HSE06 run on FePt2Pd intermetallic (P4/mmm) (remark: not the ground state) finished: transverse speed of sound in a polycrystal = 1.889 km/s, elastic Debye temperature = 259.9 K
r2SCAN run on CaMg5N2Bi2 (I4/mmm) finished: transverse speed of sound in a polycrystal = 3.273 km/s, elastic Debye temperature = 410.3 K
PET-MAD-S 1.6 (machine-learned potential) run on Hf6W3Pd2Au intermetallic (Cmmm) finished: transverse speed of sound in a polycrystal = 1.863 km/s, elastic Debye temperature = 236.1 K
SevenNet-l3i5 (machine-learned potential) run on ordered MgSi0.5Ge0.5Sb2 (I-4) finished: transverse speed of sound in a polycrystal = 1.744 km/s, elastic Debye temperature = 183.9 K
HISS run on Sc2Co4BCSi2 (Amm2) finished: transverse speed of sound in a polycrystal = 4.965 km/s, elastic Debye temperature = 734.9 K
SevenNet-l3i5 (machine-learned potential) run on ordered BaHf0.5Zr0.5Au2Ga2 (Imm2) finished: transverse speed of sound in a polycrystal = 1.388 km/s, elastic Debye temperature = 161.8 K
PBEsol run on BaSI (Immm) finished: transverse speed of sound in a polycrystal = 1.278 km/s, elastic Debye temperature = 127.5 K
PET-MAD-S 1.6 (machine-learned potential) run on ordered Zn0.25Cd0.25Hg0.5S (I-4) finished: transverse speed of sound in a polycrystal = 1.682 km/s, elastic Debye temperature = 195.4 K
PBEsol run on CaMg3Ta2N6 (calcium magnesium tantalum nitride) (P1) finished: transverse speed of sound in a polycrystal = 2.824 km/s, elastic Debye temperature = 392.4 K
EAM (force field) run on FeNiPt8 intermetallic (P2/m) finished: transverse speed of sound in a polycrystal = 1.824 km/s, elastic Debye temperature = 253.3 K
HISS run on NbRuIrCo (Pmmm) finished: transverse speed of sound in a polycrystal = 3.696 km/s, elastic Debye temperature = 514.5 K
PBEsol run on Pd4Ag3Au intermetallic (R-3m) finished: transverse speed of sound in a polycrystal = 2.102 km/s, elastic Debye temperature = 281.9 K
BEEF-vdW run on SrMg3S4 (strontium magnesium sulfide) (Cmmm) finished: transverse speed of sound in a polycrystal = 3.722 km/s, elastic Debye temperature = 449.1 K
PBEsol run on BeZn3SeTeS2 (Pmm2) finished: transverse speed of sound in a polycrystal = 2.640 km/s, elastic Debye temperature = 320.4 K
r2SCAN run on Hf2NbRh6Zn3 (Immm) finished: transverse speed of sound in a polycrystal = 2.181 km/s, elastic Debye temperature = 297.6 K
PET-OMat-S (machine-learned potential) run on Ca3MgTe4 (calcium magnesium telluride) (P-43m) finished: transverse speed of sound in a polycrystal = 1.193 km/s, elastic Debye temperature = 115.9 K